Calculated properties

## (Al, F) co-doped rutile TiO2 with 1 Al replacing Ti and 1 F replacing O in 8 formula units, lowest arrangement found, (110) film at -2% biaxial strain, space group Cm, the ideal rutile cell's axes a ≤ b
r2SCAN+rVV10 results
remark: this method missed its lab check; the cell is polar, so this may be a frozen ferroelectric's response; r2SCAN+rVV10 missed a lab check of how strain shifts anatase's soft mode; undoped rutile TiO2 comes out much too soft
soft-mode frequency along the a axis: 70 cm⁻¹
polar soft-mode frequency ω_SM along b: 70 cm⁻¹
c-axis soft-mode frequency: 174 cm⁻¹
relative contribution of the soft mode to the lattice dielectric constant along a: 0.36
ratio of the soft-mode dielectric strength to the ionic permittivity along b: 0.36
fraction of the c-axis ionic permittivity due to the soft mode: 0.13

## rutile-type TiO2, (110) film clamped to the lattice of SnO2, space group Ima2, the ideal rutile cell's axes a ≤ b
DFT (PBEsol) results
remark: the same calculation in r2SCAN+rVV10 missed its lab check; the cell is polar, so this may be a frozen ferroelectric's response; r2SCAN+rVV10 missed a lab check of how strain shifts anatase's soft mode; undoped rutile TiO2 comes out much too soft
soft-mode frequency along the a axis: 138 cm⁻¹
polar soft-mode frequency ω_SM along b: 138 cm⁻¹
c-axis soft-mode frequency: 48 cm⁻¹
relative contribution of the soft mode to the lattice dielectric constant along a: 0.68
ratio of the soft-mode dielectric strength to the ionic permittivity along b: 0.68
fraction of the c-axis ionic permittivity due to the soft mode: 0.47

## perovskite SrTiO3 with 1 La for Sr and 1 Al for Ti in 4 formula units, lowest arrangement found, (001) film at -2% biaxial strain, space group P2, pseudocubic axes a ≤ b
r2SCAN+rVV10 results
remark: this method missed its lab check; for one orientation of the dopants; r2SCAN+rVV10 missed a lab check of how strain shifts anatase's soft mode; omits the quantum motion that keeps real SrTiO3 non-polar
soft-mode frequency along the a axis: 107 cm⁻¹
polar soft-mode frequency ω_SM along b: 118 cm⁻¹
c-axis soft-mode frequency: 141 cm⁻¹
relative contribution of the soft mode to the lattice dielectric constant along a: 0.12
ratio of the soft-mode dielectric strength to the ionic permittivity along b: 0.12
fraction of the c-axis ionic permittivity due to the soft mode: 0.71

## perovskite (SrTiO3)_8 cell with 1 O missing and Y occupying 2 of the Ti positions, lowest arrangement found, stress-free, space group P1, pseudocubic axes a ≤ b ≤ c
DFT (PBEsol) results
remark: the same calculation in r2SCAN+rVV10 missed its lab check; the cell is polar, so this may be a frozen ferroelectric's response; omits the quantum motion that keeps real SrTiO3 non-polar
soft-mode frequency along the a axis: 227 cm⁻¹
polar soft-mode frequency ω_SM along b: 157 cm⁻¹
c-axis soft-mode frequency: 72 cm⁻¹
relative contribution of the soft mode to the lattice dielectric constant along a: 0.11
ratio of the soft-mode dielectric strength to the ionic permittivity along b: 0.15
fraction of the c-axis ionic permittivity due to the soft mode: 0.08

## perovskite SrTiO3 with 1 Zr for Ti in 4 formula units, (001) film clamped to the lattice of SrVO3, space group P4, pseudocubic axes a ≤ b
DFT-LDA results
remark: the same calculation in r2SCAN+rVV10 missed its lab check; for one orientation of the dopants; the cell is polar, so this may be a frozen ferroelectric's response; r2SCAN+rVV10 missed a lab check of how strain shifts anatase's soft mode; omits the quantum motion that keeps real SrTiO3 non-polar
soft-mode frequency along the a axis: 149 cm⁻¹
polar soft-mode frequency ω_SM along b: 149 cm⁻¹
c-axis soft-mode frequency: 157 cm⁻¹
relative contribution of the soft mode to the lattice dielectric constant along a: 0.13
ratio of the soft-mode dielectric strength to the ionic permittivity along b: 0.13
fraction of the c-axis ionic permittivity due to the soft mode: 0.28

## perovskite-structured SrTiO3, (001) film at +1% biaxial strain, space group Ima2, pseudocubic axes a ≤ b
DFT (PBEsol) results
remark: the same calculation in r2SCAN+rVV10 missed its lab check; the cell is polar, so this may be a frozen ferroelectric's response; r2SCAN+rVV10 missed a lab check of how strain shifts anatase's soft mode; omits the quantum motion that keeps real SrTiO3 non-polar
soft-mode frequency along the a axis: 32 cm⁻¹
polar soft-mode frequency ω_SM along b: 32 cm⁻¹
c-axis soft-mode frequency: 46 cm⁻¹
relative contribution of the soft mode to the lattice dielectric constant along a: 0.42
ratio of the soft-mode dielectric strength to the ionic permittivity along b: 0.43
fraction of the c-axis ionic permittivity due to the soft mode: 0.29

## anatase (TiO2)_8 containing 4 substitutional Ge at Ti positions, one quasi-random cell, stress-free, space group P2221, the ideal anatase cell's axes a ≤ b
DFT-LDA results
remark: the same calculation in r2SCAN+rVV10 missed its lab check
soft-mode frequency along the a axis: 295 cm⁻¹
polar soft-mode frequency ω_SM along b: 295 cm⁻¹
c-axis soft-mode frequency: 438 cm⁻¹
relative contribution of the soft mode to the lattice dielectric constant along a: 0.18
ratio of the soft-mode dielectric strength to the ionic permittivity along b: 0.18
fraction of the c-axis ionic permittivity due to the soft mode: 0.81

## perovskite SrTiO3:Ba (1 Ba_Sr per 4 f.u.), (110) film at +2% biaxial strain, space group Pm, pseudocubic axes a ≤ b
DFT-LDA results
remark: the same calculation in r2SCAN+rVV10 missed its lab check; for one orientation of the dopants; the cell is polar, so this may be a frozen ferroelectric's response; r2SCAN+rVV10 missed a lab check of how strain shifts anatase's soft mode; omits the quantum motion that keeps real SrTiO3 non-polar
soft-mode frequency along the a axis: 78 cm⁻¹
polar soft-mode frequency ω_SM along b: 78 cm⁻¹
c-axis soft-mode frequency: 78 cm⁻¹
relative contribution of the soft mode to the lattice dielectric constant along a: 0.41
ratio of the soft-mode dielectric strength to the ionic permittivity along b: 0.41
fraction of the c-axis ionic permittivity due to the soft mode: 0.31

## perovskite SrHfO3 with 1 La for Sr and 1 N for O in 8 formula units, lowest arrangement found, stress-free, space group Pm, pseudocubic axes a ≤ b ≤ c
DFT-LDA results
remark: the same calculation in r2SCAN+rVV10 missed its lab check
soft-mode frequency along the a axis: 187 cm⁻¹
polar soft-mode frequency ω_SM along b: 187 cm⁻¹
c-axis soft-mode frequency: 130 cm⁻¹
relative contribution of the soft mode to the lattice dielectric constant along a: 0.16
ratio of the soft-mode dielectric strength to the ionic permittivity along b: 0.13
fraction of the c-axis ionic permittivity due to the soft mode: 0.21

## anatase TiO2 with 2 Ca for Ti and 2 O vacancies in 8 formula units, lowest arrangement found, stress-free, space group P-1, the ideal anatase cell's axes a ≤ b
DFT-LDA results
remark: the same calculation in r2SCAN+rVV10 missed its lab check; the anatase cell is probably only metastable; the anatase cell is partly reconstructed
soft-mode frequency along the a axis: 258 cm⁻¹
polar soft-mode frequency ω_SM along b: 582 cm⁻¹
c-axis soft-mode frequency: 307 cm⁻¹
relative contribution of the soft mode to the lattice dielectric constant along a: 0.10
ratio of the soft-mode dielectric strength to the ionic permittivity along b: 0.21
fraction of the c-axis ionic permittivity due to the soft mode: 0.12

## 8-formula-unit CaTiO3 perovskite supercell with 4 Y substituted for Ca and 4 Al for Ti, one quasi-random cell, stress-free, space group P1, pseudocubic axes a ≤ b ≤ c
DFT (PBEsol) results
remark: the same calculation in r2SCAN+rVV10 missed its lab check; the perovskite cell's tilts and polarity may come from its cation order; the cell is polar, so this may be a frozen ferroelectric's response
soft-mode frequency along the a axis: 190 cm⁻¹
polar soft-mode frequency ω_SM along b: 173 cm⁻¹
c-axis soft-mode frequency: 179 cm⁻¹
relative contribution of the soft mode to the lattice dielectric constant along a: 0.29
ratio of the soft-mode dielectric strength to the ionic permittivity along b: 0.13
fraction of the c-axis ionic permittivity due to the soft mode: 0.13

## rutile-type TiO2, (001) film strained 50% of the way to the lattice of RuO2, space group P42/mnm, the ideal rutile cell's axes a ≤ b
r2SCAN+rVV10 results
remark: this method missed its lab check; r2SCAN+rVV10 missed a lab check of how strain shifts anatase's soft mode; undoped rutile TiO2 comes out much too soft
soft-mode frequency along the a axis: 136 cm⁻¹
polar soft-mode frequency ω_SM along b: 136 cm⁻¹
c-axis soft-mode frequency: 129 cm⁻¹
relative contribution of the soft mode to the lattice dielectric constant along a: 0.97
ratio of the soft-mode dielectric strength to the ionic permittivity along b: 0.97
fraction of the c-axis ionic permittivity due to the soft mode: 1

## RP-type layered perovskite Sr2HfO4, (001) film at +2% biaxial strain, space group P42/ncm, the ideal Ruddlesden-Popper cell's axes a ≤ b
DFT-LDA results
remark: the same calculation in r2SCAN+rVV10 missed its lab check; r2SCAN+rVV10 missed a lab check of how strain shifts anatase's soft mode
soft-mode frequency along the a axis: 168 cm⁻¹
polar soft-mode frequency ω_SM along b: 168 cm⁻¹
c-axis soft-mode frequency: 159 cm⁻¹
relative contribution of the soft mode to the lattice dielectric constant along a: 0.33
ratio of the soft-mode dielectric strength to the ionic permittivity along b: 0.33
fraction of the c-axis ionic permittivity due to the soft mode: 0.25

## anatase cell of 8 TiO2 units with yttrium replacing 2 of the titanium atoms and 2 Li in the interstices, lowest arrangement found, stress-free, space group P-1, the ideal anatase cell's axes a ≤ b
r2SCAN+rVV10 results
remark: this method missed its lab check; the anatase cell is partly reconstructed
soft-mode frequency along the a axis: 165 cm⁻¹
polar soft-mode frequency ω_SM along b: 181 cm⁻¹
c-axis soft-mode frequency: 137 cm⁻¹
relative contribution of the soft mode to the lattice dielectric constant along a: 0.10
ratio of the soft-mode dielectric strength to the ionic permittivity along b: 0.11
fraction of the c-axis ionic permittivity due to the soft mode: 0.12

## perovskite SrTiO3:Ba (3 Ba_Sr per 4 f.u.), lowest arrangement found, (110) film at 0% biaxial strain, space group Pm, pseudocubic axes a ≤ b
DFT (PBEsol) results
remark: the same calculation in r2SCAN+rVV10 missed its lab check; for one orientation of the dopants; the cell is polar, so this may be a frozen ferroelectric's response; r2SCAN+rVV10 missed a lab check of how strain shifts anatase's soft mode; omits the quantum motion that keeps real SrTiO3 non-polar
soft-mode frequency along the a axis: 156 cm⁻¹
polar soft-mode frequency ω_SM along b: 156 cm⁻¹
c-axis soft-mode frequency: 157 cm⁻¹
relative contribution of the soft mode to the lattice dielectric constant along a: 0.21
ratio of the soft-mode dielectric strength to the ionic permittivity along b: 0.21
fraction of the c-axis ionic permittivity due to the soft mode: 0.29

## RP-type layered perovskite Sr3Ti2O7, (001) film at +1% biaxial strain, space group I4/mmm, the ideal Ruddlesden-Popper cell's axes a ≤ b
r2SCAN+rVV10 results
remark: this method missed its lab check; functionals disagree on whether it's polar; r2SCAN+rVV10 missed a lab check of how strain shifts anatase's soft mode
soft-mode frequency along the a axis: 42 cm⁻¹
polar soft-mode frequency ω_SM along b: 42 cm⁻¹
c-axis soft-mode frequency: 199 cm⁻¹
relative contribution of the soft mode to the lattice dielectric constant along a: 0.53
ratio of the soft-mode dielectric strength to the ionic permittivity along b: 0.53
fraction of the c-axis ionic permittivity due to the soft mode: 0.29